| Formula | Space group | Case | Theory | Remark | Result |
|---|---|---|---|---|---|
| Ta₄CoSi | P4/mcc | neutral Ta vacancy, 24-atom simulation cell | DFT-PBEsol | - | mean density of states in a window of roughly ±0.4 eV centred on E_F 0.798 states/eV per atom |
| TaNi₇ | Fm3̄m | neutral antisite Ni on the Ta sublattice, 32-atom simulation cell | DFT (r2SCAN) | doubtful: two programs disagree under PBEsol | mean density of states in a window of roughly ±0.4 eV centred on E_F 1.038 states/eV per atom; spin polarization near the Fermi level -67.32 %; total magnetic moment per cell 13.64 Bohr magnetons |
| C15 TaV₂ | - | Sc on the Ta site, sublattice concentration 1/8 | r²SCAN+rVV10 | - | mean density of states in a window of roughly ±0.4 eV centred on E_F 1.472 states/eV per atom |
| Ir₂RhGa₆ | P3̄m1 | Si on the Ga site (next to 4 Ir), sublattice concentration 1/24 | hybrid DFT (HSE06) | - | mean density of states in a window of roughly ±0.4 eV centred on E_F 0.358 states/eV per atom |
| ZrAuIn | P6₃/mmc | neutral In vacancy, 36-atom simulation cell | DFT (r2SCAN) | - | mean density of states in a window of roughly ±0.4 eV centred on E_F 0.428 states/eV per atom |
| Rb₂AgBr₃Cl | Amm2 | neutral Ag vacancy, 28-atom simulation cell | rev-vdW-DF2 | - | mean density of states in a window of roughly ±0.4 eV centred on E_F 0.497 states/eV per atom |
| SrAg2Al5 | Immm | - | vdW-DF-cx | - | mean density of states in a window of roughly ±0.4 eV centred on E_F 0.301 states/eV per atom |
| Ta₁₃Cr₃ | Amm2 | - | vdW-DF2 | - | mean density of states in a window of roughly ±0.4 eV centred on E_F 1.192 states/eV per atom |
| Co₂NiCuAl₄ | P4/mmm | neutral interstitial H atom, 32-atom simulation cell | DFT (LDA) | - | mean density of states in a window of roughly ±0.4 eV centred on E_F 0.530 states/eV per atom; spin polarization near the Fermi level -4.20 %; total magnetic moment per cell 1.582 Bohr magnetons; maximum local spin moment 0.279 Bohr magnetons |
| FeCo₇Ni₄ | Cm | Mn on the Ni site (next to 3 Co, 2 Fe and 7 Ni), sublattice concentration 1/12 | DFT-PBEsol | - | mean density of states in a window of roughly ±0.4 eV centred on E_F 1.151 states/eV per atom; spin polarization near the Fermi level -47.99 %; total magnetic moment per cell 51.46 Bohr magnetons; maximum local spin moment 2.779 Bohr magnetons |
| TaNb₄Se₂S₂ | C2/m | - | DFT-PBEsol | - | mean density of states in a window of roughly ±0.4 eV centred on E_F 0.510 states/eV per atom |
| Pt₂NiCu₉ | P3̄m1 | Ga on the Pt site, sublattice concentration 1/6 | hybrid DFT (HSE06) | - | mean density of states in a window of roughly ±0.4 eV centred on E_F 0.218 states/eV per atom |
| Hf₃Pd₄ | R3̄ | neutral antisite Hf on the Pd sublattice (14-fold site), 28-atom simulation cell | SG4 | - | mean density of states in a window of roughly ±0.4 eV centred on E_F 0.806 states/eV per atom |
| CePd2In | P63/mmc | Ag substituting for In, 1 in 8 | DFT-PBEsol | - | mean density of states in a window of roughly ±0.4 eV centred on E_F 2.526 states/eV per atom; spin polarization near the Fermi level 41.38 %; total magnetic moment per cell 4.361 Bohr magnetons; maximum local spin moment 0.484 Bohr magnetons |
| Pt₃AuZn₂ | P4/mmm | neutral Pt vacancy (next to 4 Au, 4 Pt and 4 Zn), 24-atom simulation cell | HSEsol | - | mean density of states in a window of roughly ±0.4 eV centred on E_F 0.253 states/eV per atom |
| Mg₃Zn₈Ga | Cm | neutral Zn vacancy (site 5 of 6), 36-atom simulation cell | DFT (r2SCAN) | - | mean density of states in a window of roughly ±0.4 eV centred on E_F 0.269 states/eV per atom |